Computed values

Compound	Symmetry	Case	Method	Remark	Result
Pb2CuO2Cl2	I4/mmm	on the lattice of Ca2CuO2Cl2	DFT (LDA)	-	near-Fermi-level density of states (DOS, window half-width ≈ 0.2 eV) 0.146 states/eV per atom
HfMoCN	R3m	-	optB88-vdW	-	near-Fermi-level density of states (DOS, window half-width ≈ 0.2 eV) 0.399 states/eV per atom; mean Fermi velocity ⟨vF⟩ 4.947 10⁵ m/s
Co4GeTi	No. 187	at 20 GPa	DFT-PBEsol	-	near-Fermi-level density of states (DOS, window half-width ≈ 0.2 eV) 0.938 states/eV per atom
NiSi2	Fm-3m	-0.75% biaxial strain in the (001) plane	DFT (LDA)	-	near-Fermi-level density of states (DOS, window half-width ≈ 0.2 eV) 0.298 states/eV per atom; mean Fermi velocity ⟨vF⟩ 6.889 10⁵ m/s; strain energy per atom 0.673 meV per atom; mean biaxial stress (tension positive) -1.121 GPa
Fe2Co	I4/mmm	-	DFT-PBE	not the ground state	near-Fermi-level density of states (DOS, window half-width ≈ 0.2 eV) 1.507 states/eV per atom; mean Fermi velocity ⟨vF⟩ 2.608 10⁵ m/s; spin polarization near EF 21.99 %; largest atomic spin magnetic moment 2.148 μB
CoRu2Ni	No. 8	-	LDA (VWN)	-	near-Fermi-level density of states (DOS, window half-width ≈ 0.2 eV) 1.386 states/eV per atom; mean Fermi velocity ⟨vF⟩ 2.990 10⁵ m/s; spin polarization near EF -12.49 %; largest atomic spin magnetic moment 0.627 μB
WC-type NbN	-	+0.75% biaxial strain in the (0001) plane	rev-vdW-DF2	-	near-Fermi-level density of states (DOS, window half-width ≈ 0.2 eV) 0.120 states/eV per atom; strain energy per atom 2.729 meV per atom; mean biaxial stress (tension positive) 5.292 GPa
Fe2CoPd2	No. 107	on the lattice of Fe2CoNi2	DFT-PBEsol	-	near-Fermi-level density of states (DOS, window half-width ≈ 0.2 eV) 0.970 states/eV per atom; spin polarization near EF -42.65 %; largest atomic spin magnetic moment 2.791 μB
Ni4Bi3Sb	No. 187	+3% uniaxial strain along [1-100], other dimensions held	DFT-PBEsol	-	near-Fermi-level density of states (DOS, window half-width ≈ 0.2 eV) 0.663 states/eV per atom; strain energy per atom 7.486 meV per atom; uniaxial tensile stress (negative in compression) 4.395 GPa
Mn2PdZn	No. 123	+1.2% biaxial strain in the (001) plane	AM05	not the ground state	near-Fermi-level density of states (DOS, window half-width ≈ 0.2 eV) 0.661 states/eV per atom; mean Fermi velocity ⟨vF⟩ 4.223 10⁵ m/s; spin polarization near EF -42.32 %; largest atomic spin magnetic moment 3.615 μB
VPtNi	No. 47	+3% biaxial strain in the (001) plane, other dimensions held	DFT-PBE	-	near-Fermi-level density of states (DOS, window half-width ≈ 0.2 eV) 0.895 states/eV per atom
WGeO4	No. 123	-	DFT (LDA)	-	near-Fermi-level density of states (DOS, window half-width ≈ 0.2 eV) 0.501 states/eV per atom
antifluorite Mg2Sn	Fm-3m	-	DFT-PBEsol	-	near-Fermi-level density of states (DOS, window half-width ≈ 0.2 eV) 0.088 states/eV per atom
TlGaBi2	P4/mmm	-	DFT-PBEsol	-	near-Fermi-level density of states (DOS, window half-width ≈ 0.2 eV) 0.513 states/eV per atom
HfTi3Si3Ge	No. 6	-1% uniaxial strain along [001]	rev-vdW-DF2	-	near-Fermi-level density of states (DOS, window half-width ≈ 0.2 eV) 0.299 states/eV per atom
CoNiB2	No. 31	-1.5% uniaxial strain along [100]	LAK	-	near-Fermi-level density of states (DOS, window half-width ≈ 0.2 eV) 0.398 states/eV per atom
ordered PdGe0.5Si0.5	No. 26	+3.6% shear strain between [001] and [100]	PBE+SOC	-	near-Fermi-level density of states (DOS, window half-width ≈ 0.2 eV) 0.283 states/eV per atom
CdSnSeTe	No. 156	on the lattice of CdZnSeTe	DFT-r2SCAN	-	near-Fermi-level density of states (DOS, window half-width ≈ 0.2 eV) 0.161 states/eV per atom; mean Fermi velocity ⟨vF⟩ 4.775 10⁵ m/s
Pt3PdGe2Si2	No. 6	+1.6% uniaxial strain along [100]	r2SCAN+rVV10	-	near-Fermi-level density of states (DOS, window half-width ≈ 0.2 eV) 0.239 states/eV per atom
HfTe2	No. 164	-	r2SCAN+rVV10	-	near-Fermi-level density of states (DOS, window half-width ≈ 0.2 eV) 0.148 states/eV per atom
NbSi2C3	I-4m2	-2% uniaxial strain along [001]	DFT-r2SCAN	-	near-Fermi-level density of states (DOS, window half-width ≈ 0.2 eV) 0.419 states/eV per atom; strain energy per atom 3.183 meV per atom; uniaxial tensile stress (negative in compression) -4.125 GPa
Li2TaOsO6	R3	-	DFT-PBE	-	near-Fermi-level density of states (DOS, window half-width ≈ 0.2 eV) 0.269 states/eV per atom; spin polarization near EF 33.22 %; largest atomic spin magnetic moment 1.805 μB
Hf2N	No. 136	-	PW91	-	near-Fermi-level density of states (DOS, window half-width ≈ 0.2 eV) 0.418 states/eV per atom
Ta2VC3	No. 71	-2.4% biaxial strain in the (001) plane	DFT-PBE	-	near-Fermi-level density of states (DOS, window half-width ≈ 0.2 eV) 0.421 states/eV per atom; strain energy per atom 26.99 meV per atom; mean biaxial stress (tension positive) -16.87 GPa